[DFT-r2SCAN] Cu1 F6 Sr2 (Cmce, #64): magnetic moment at the Cu site = 0.76 μ_B
[DFT-r2SCAN] Rh1 S2 Se3 Y6 (C2/m, #12): average QTAIM charge of Y = 1.73 e, average QTAIM charge of Rh = -2.36 e, average QTAIM charge of Se = -1.54 e, average QTAIM charge of S = -1.70 e
[DFT-r2SCAN] C6 Co1 Cs2 K1 N6 (P2₁/c, #14): band gap pressure coefficient = 50.4 meV/GPa, computed bandgap volume deformation potential α_V = -0.86 eV, computed change in the smallest direct energy gap per unit volumetric strain = -0.86 eV, bulk modulus −V(∂P/∂V) = 17.1 GPa
[DFT-HSE06] C₁₁H₈BrN₃O (P1̄, #2): computed smallest direct gap = 3.42 eV, computed E_g^SOC = 3.39 eV
[DFT-r2SCAN] tetragonal Ruddlesden-Popper Sr₃Hf₂O₇: K_0 = 146 GPa
[DFT-r2SCAN] F8 La1 Pd2 (C2/m, #12): energy above the convex hull = 49 meV per atom, cohesive energy = 4.26 eV atom⁻¹, ρ_calc = 5.11 g/cc
[r2SCAN+U] Cu2NiF6 (C2/m): energy above the convex hull = 40 meV per atom, ρ_calc = 4.96 g/cc
[DFT-r2SCAN] In4 Mg3 Pd4 (Immm, #71): plasma energy = 5.47 eV, square root of the mean-square Fermi velocity = 7.79 ×10⁵ m/s, λ × ρ_0 = 14.1 ×10⁻¹⁶ Ω m², minimum plasma frequency = 4.57 eV, maximum plasma energy ħω_p = 6.11 eV, ρλ product along the best axis = 12.0 ×10⁻¹⁶ Ω m²
[DFT-r2SCAN] Ca1 La2 Pd2 (P4/mbm, #127): electric field gradient (EFG) V_zz at calcium nuclei = 1.00 ×10²¹ V/m², Ca quadrupolar asymmetry parameter η_Q = 0.00, absolute value of eQV_zz/h at the calcium nucleus = 0.984 MHz, Ca NQR frequency ν_NQR (highest line) = 0.211 MHz, electric field gradient (EFG) V_zz at lanthanum nuclei = 6.31 ×10²¹ V/m², La quadrupolar asymmetry parameter η_Q = 0.61
[r2SCAN+rVV10] Ag1 Sb2 Sr2 (C2/m, #12): average Bader volume of Sr = 21.2 Å3, average Bader volume of Ag = 27.0 Å3, average Bader volume of Sb = 42.9 Å3
[DFT-r2SCAN] N1 Sc3 Zn1 (R3̄c, #167): modulus of rigidity (G) = 76.8 GPa, elastic modulus (E) = 187 GPa, Poisson coefficient = 0.22, ρ_calc = 4.25 g/cc, universal anisotropy = 0.04, Pugh's ductility index (B/G) = 1.45
[r2SCAN+rVV10] C₁₄H₉ClN₄O₂ (P2₁, #4): electron effective mass = 20.00 m₀
[DFT-r2SCAN] Au2 Ba1 Sn1 (R3̄m, #166): density of states at the Fermi energy including spin-orbit interaction = 0.37 per eV per atom
[DFT-r2SCAN] Cu3 Pt1 Y3 (Imm2, #44): unscreened Drude plasma energy = 3.85 eV, lowest principal unscreened plasma frequency = 3.53 eV, lowest plasmon frequency = 12.54 eV, plasmonic quality factor −ε_1/ε_2 at 633 nm = 0.84, opaque-surface solar absorptance α_sol = 37 %, daylight transmittance of a 10 nm film = 42 %
[r2SCAN+U+rVV10 shifted to the HSE06 gap] Br4 Co1 K1 Rb1 (P2₁/m, #11): absorption threshold for vertical transitions at α = 1 μm⁻¹ = 4.32 eV, computed blueshift of the absorption onset from the bandgap = 0.08 eV, absorption threshold for vertical transitions at α = 10 μm⁻¹ = 4.48 eV, α_dir(589 nm) = 0.00 per μm, ideal PCE at 0.5 μm absorber thickness (direct transitions only) = 0.0 %
[r2SCAN+U] F8 Mn3 Zn1 (C222, #21): spontaneous magnetization = 0.33 T